Calculated properties

At the LAK + Boltzmann transport with a constant mean free path level, tetragonal Pb2 Pd1 (space group I4/mcm) (r²SCAN geometry) (remark: the same calculation in r2SCAN missed its lab check) shows an apparent charge-carrier density from the modulus of the mean Hall constant at 295 K of 4.12 ×10²² cm⁻³ and a Hall-effect mobility at 295 K per nm of carrier mean free path of 1.23 cm²/Vs.
According to HSE06 on r²SCAN geometries, an In atom (bonded to 6 O; 3.23 Å from the defect) at an O vacancy holding one H (charge -1; as H on metal; the missing O was bonded to 1 In and 2 Ga; nearest metals Ga at 1.6 Å, In at 1.6 Å, Ga at 2.2 Å, In at 3.1 Å and Ga at 3.6 Å) in a-InGaZnO4 (cooling rate 3 K/ps) (remark: such values missed their lab check, which had only other elements; a learned potential made the glass; metals trap two of the electrons, and in HSE06 such forms are almost never as stable as charge +1) has a ¹¹⁵In C_Q of -272 MHz.
According to PBE0-D3(BJ), gaseous SbCl3(NHMe2) has a permanent dipole moment of 6.57 D, an ε_HOMO of -7.46 eV, a calculated HOMO-LUMO separation of 5.84 eV, a zero point energy of 258.4 kJ/mol, a standard molar entropy at 298 K of 453 J/(mol K) and a harmonic frequency of the strongest IR band of 316 cm-1.
According to LAK on r²SCAN geometries, SnO2 (P42/mnm) with Br on 2.08% of the O sites (1.1×10²¹ cm⁻³) (periodic array of neutral dopants, at the undoped r2SCAN lattice, site symmetry m, no spin-orbit coupling) (remark: not checked against measurements; another form is close in energy, and other methods may prefer it) has a rigid-band E_F − E_CBM of the pure host at equal electron concentration of 1.250 eV and a N(E_F) of the undoped host with rigid bands filled to the same electron concentration of 1.8e+21 per eV per cm³.
At the ωB97M-V/SMD//B3LYP-D4 level, the Si(NH2)3-N(SiH3)2 + N(CH3)4⁺/OH⁻ reaction in water (Si–N cleavage, silicon nitride cluster model) (associative reaction path, 1 M etchant as a preformed complex, 3 added explicit waters) (remark: this method missed its lab check) shows a free energy of the pre-reaction complex with respect to the isolated reactants at 25 °C of 20.9 kJ/mol, a ΔG of TS1 for Si-O bond formation at 25 °C with respect to the separate reactants of 52.0 kJ/mol, a Gibbs free energy change for forming the intermediate adduct from the separated reactants at 25 °C of 34.5 kJ/mol, a ΔG‡ of the second TS (Si–N scission with H transfer, 25 °C) measured from the separated reactants of 57.0 kJ/mol and a product-complex free energy at 25 °C, referenced to the free reactants of -25.6 kJ/mol.
According to r²SCAN-D4//ωB97X-D3(BJ), the gas-phase dissociative electron attachment e⁻ + SiH2(NCO) → SiH(NCO)⁻ + H (remark: not checked against measurements) has a 0 K thermochemical threshold energy of 1.36 eV.
According to r²SCAN+rVV10//rev-vdW-DF2, CuH (space group P63mc) (remark: not checked against measurements) has a ΔE_f of 0.11 eV atom⁻¹. When CuH (P63mc) is measured, the formation enthalpy is 5.1 kcal/mol, or 0.111 eV/atom (298 K).
At the HSE06 level, V_O with added S near the a-Al2O3/a-InGaZnO4 interface (distance from interface 1 into the amorphous InGaZnO4: 2.4 Å) (remark: one site in one model) shows a M_tot (spin) for charge state +1 of 1 Bohr magnetons, a d(S–Zn), shortest bond of the S atom, q = +1 of 2.267 Å, an intrinsic atomic orbital (IAO) partial charge of S in charge state +1 of -0.26 e and a largest atomic Hirshfeld spin population, on S, charge state +1 of 0.60 Bohr magnetons.
According to RPBE at r²SCAN's lattice, the O-vacancy pair (O_N–Va_Al) in AlN (aluminum nitride) (charge state -2, Cs symmetry) has an interatomic distance d_O–Al from the defect O, averaged over 3 adjacent Al atoms of 1.827 Å.
According to HSE06+D3(BJ)//r²SCAN+rVV10, Mo_4 cluster on monolayer WS2 (not reacted with the substrate) (remark: the same calculation in r2SCAN+rVV10 missed its lab check; the flat form isn't level) has an energy of the heaped or upright form less the flat-lying form of -0.19 eV.
According to HSE06-D3(BJ)//r²SCAN+rVV10, the reaction N-H* + SiMe3(NMe2) → N-SiMe3* + HNMe2 (SiMe3(NMe2) = (dimethylamino)trimethylsilane) on a-Si2N2O with NH2, OH and NH surface densities of 1.7, 3.4 and 3.4 nm⁻² (cell footprint 1.18 nm²) (remark: r2SCAN+rVV10 missed its lab check on barriers; its edge-sharing tetrahedra may be unusually reactive; one patch of a glass that a learned potential made; the slab has a lower form) has an activation barrier relative to the adsorbed state of 1.19 eV and a ΔE‡ relative to the separated reactants of 0.34 eV.
At the PBEsol + Boltzmann transport with a constant mean free path level, tetragonal Ca1 Si2 Zn2 (space group I4/mmm) (r²SCAN geometry) (remark: the same calculation in r2SCAN missed its lab check) shows an apparent charge-carrier density from the modulus of the mean Hall constant at 295 K of 19.9 ×10²² cm⁻³ and a Hall-effect mobility at 295 K per nm of carrier mean free path of 0.137 cm²/Vs.
At the r2SCAN level, an Au atom inserted into amorphous As2Se3 (q = +3, average of the lowest-energy sites of the cells) (remark: this method missed its lab check; a learned potential made the glass; the guest binds to a flaw of the glass in some cells) shows a first-neighbour distance of the Au atom of 2.42 Å.
According to r²SCAN ΔSCF, a Ga atom (neighbours O at 1.93, 1.95, 1.98 and 2.02 Å; H at 1.56 Å; nearest metal Ga at 3.01 Å; 1.56 Å from the defect) at interstitial H (charge -1; as H on metal; nearest metals Ga at 1.6 Å, Zn at 2.5 Å, Ga at 2.7 Å, In at 2.9 Å and In at 3.3 Å) in amorphous oxide with a metal composition of In:Ga:Zn = 1:4:1 (remark: not checked against measurements; a learned potential made the glass; usually not the lowest form at this charge; without the cell's charged background, about 0.2 eV higher per unit of positive charge) has an E_B(Ga 2p) − ⟨E_B(Ga 2p, defect-free film)⟩ of -0.34 eV.
According to transition-state theory on optB88-vdW//r²SCAN+rVV10, (benzene)(1,3-cyclohexadiene)ruthenium adsorbed on a full inhibitor layer of (dimethylamino)trimethylsilane (bound by SiMe3(NMe2) + H* → SiC3H9* + C2H7N; 2.8 per nm²) on amorphous SiO2 film surface with an areal OH density of 4.1/nm² (A = 1.45 nm², P = 10 Pa) (remark: not checked against measurements; one patch of a glass that a learned potential made; the slab has a lower form; with estimated vibrations) has a log10 θ_mol,eq (fractional, non-reactive) at 250 °C of -6.6.
According to r²SCAN+rVV10 with HSE06 band edges, substitutional Pt on the B site (Pt_B) in h-boron nitride has a highest stable charge state of 1 e and a lowest charge state that is stable of -3 e.
According to TASK, Sn_In point defect close to the interface of amorphous Al2O3 on amorphous In3GaZn2O8 (distance from interface 1 into the amorphous In3GaZn2O8: 2.4 Å) (remark: one site in one model; shallow levels aren't counted) has a most stable charge state over the full E_F range of the a-In3GaZn2O8 bandgap of 1 e.
At the RPBE at r²SCAN's lattice level, the Be-C pair (Be_Ga–C_O) in monoclinic gallium(III) oxide (charge +3, at a 6-fold site of Ga and a 4-fold site of O, C1 but nearly Cs symmetry, local vibrational mode: the highest of 3, an asymmetric O-C-O stretch) (remark: its lab check passed, but had no case like this) shows an ω_harm of 1338 cm-1.
According to rev-vdW-DF2, the splitting of Al(CH3)3* into Al(CH3)2* and CH3* on the RuAl(100) surface with aluminum as the outermost layer has an Al-C bond length in the transition state (breaking bond) of 3.68 Å, a rigid-slab imaginary frequency at the first-order saddle point, given as a positive number of 222 cm-1, a Q_ads^TS (Bader, net) of -0.44 e and a ZPE correction to the forward barrier of -0.06 eV.
At the RPBE level, interstitial C in TaSi2 (space group P6222) (remark: not checked against measurements) shows a formation energy relative to the most stable C site in the extreme Ta-rich limit, where a native defect has zero formation energy of 1.03 eV, a formation energy relative to the most stable C site in the extreme Si-rich limit, where a native defect has zero formation energy of 0.85 eV and a formation energy relative to the most stable C site, at the midpoint of the chemical potential range of 0.09 eV.
At the r²SCAN+rVV10 level, SiMe3(NEt2) adsorbed on Co(0001), with a full layer of H in fcc hollows (coverage 1.19 per nm², intact) (remark: not checked against measurements) shows an adsorption energy (negative if bound) of -0.68 eV.
According to PBEsol, interstitial N at the coincidence interface of tetragonal MoSi2(110) with Ru(0001) (area per solute 1.24 nm², surface cell ratio 7:19, relative rotation 4.2°, residual Ru strain 1.6% / 1.3%) (remark: not checked against measurements; an idealized interface, with no sites tried inside the Ru) has a segregation energy at the most stable site, relative to an interstitial site in bulk MoSi2 (negative = favourable) of -2.42 eV.
At the LAK on r²SCAN geometries level, an O atom (bonded to 1 In and 3 Zn; 3.16 Å from the defect) at an O vacancy holding two H (charge +2; as one H on metal and a hydroxyl; the missing O was bonded to 1 Ga and 2 Zn; nearest metals Ga at 1.8 Å, Zn at 1.9 Å, Zn at 2.9 Å, Ga at 3.3 Å and Zn at 3.4 Å) in amorphous oxide with a metal composition of In:Ga:Zn = 1:1:4 (remark: such values missed their lab check; a learned potential made the glass) shows a ¹⁷O quadrupole coupling constant (C_Q) of -2.84 MHz.
At the LC-ωPBE-D3(BJ)/SMD//B3LYP-D4 level, the aqueous cleavage of the P-O bond of PO(OH)2-OSi(OH)3 (a cluster model of phosphosilicate glass) by HF with H3O⁺ (associative reaction path, 1 M etchant as a preformed complex, 3 added explicit waters) (remark: this method missed its lab check) shows a ΔG‡ at 25 °C (maximum rise in G from the reactants or any prior minimum) of 101.1 kJ/mol and a common logarithm of the transition-state theory (TST) rate per bond per second with 1 molar pre-associated etchant at 25 °C of -4.9.
According to rev-vdW-DF2, surface-bound CHOH on silicon-terminated NiSi2(111) has a total net Bader charge summed over the adsorbate atoms of -0.65 e, a Δφ on adsorption at 1.15 nm² per adsorbate of 0.02 eV and a highest harmonic wavenumber of the adsorbate of 3377 cm-1.
According to scalar-relativistic Hartree-Fock, a free pair of neutral copper and selenium atoms (lowest state found, referenced to the free atoms) (remark: not checked against measurements) has an interaction energy at a separation of 1.2 Å of 38.40 eV, an interaction energy at a separation of 1.3 Å of 24.45 eV, an interaction energy at a separation of 1.4 Å of 15.32 eV, an interaction energy at a separation of 1.5 Å of 9.370 eV, an interaction energy at a separation of 1.6 Å of 5.476 eV and an interaction energy at a separation of 1.8 Å of 1.269 eV.
At the detailed balance with unit sticking on rev-vdW-DF2 level, surface-bound Al(C2H5)2(CH3) on aluminum-terminated Al3Ti(110) (remark: this method missed its lab check on binding energies; some starts fell apart, so it may be short-lived) shows a log₁₀ of the desorption rate coefficient in s⁻¹ at 200 °C of 8.0, a log₁₀ of the desorption rate coefficient in s⁻¹ at 300 °C of 9.9 and a log₁₀ of the desorption rate coefficient in s⁻¹ at 400 °C of 11.1.
At the optB86b-vdW on r²SCAN geometries level, In on Ti's site in TiSi2 (space group Fddd) (remark: not checked against measurements) shows a dissolution energy of In with elemental bulk In and Ti as reference states of 4.24 eV.
According to PBEsol on rescaled r²SCAN geometries, a free-standing 1.05 nm thick (110) film of RhAl (space group Pm-3m) (5 atomic layers, 300 K, current along [1-10]) (remark: not checked against measurements) has a ballistic electrical conductance per unit transverse length of 5.27 G₀/nm, a specific ballistic conductance G_b/A of 0.389 ×10¹⁵ S/m², a bulk-normalized ballistic conductance per area of 0.920 and a (σ/τ)/(σ/τ)_bulk at equal constant τ of 0.810.
At the scalar-relativistic ωB97M-V level, an isolated pair of neutral Ne and I atoms (lowest electronic state found, relative to the separate atoms) (remark: not checked against measurements) shows an interaction energy at a separation of 1.1 Å of 58.06 eV, an interaction energy at a separation of 1.2 Å of 37.70 eV, an interaction energy at a separation of 1.3 Å of 25.14 eV, an interaction energy at a separation of 1.4 Å of 17.20 eV, an interaction energy at a separation of 1.5 Å of 12.02 eV and an interaction energy at a separation of 1.6 Å of 8.508 eV.
According to CCSD(T)//ωB97X-D3(BJ), SeOCl⁺ formation from gas-phase SeO2Cl (e⁻ + SeO2Cl → SeOCl⁺ + O + 2e⁻) (remark: not checked against measurements) has a 0 K thermochemical threshold energy of 11.85 eV.
According to scalar-relativistic r²SCAN, a free pair of neutral lithium and indium atoms (lowest electronic state found, unrestricted calculation) has a ⟨S**2⟩ at r = 0.8 Å of 2.01, a ⟨S**2⟩ at r = 0.9 Å of 2.02, a ⟨S**2⟩ at r = 1 Å of 2.02, a ⟨S**2⟩ at r = 1.1 Å of 2.02, a ⟨S**2⟩ at r = 1.2 Å of 2.02 and a ⟨S**2⟩ at r = 1.3 Å of 2.02.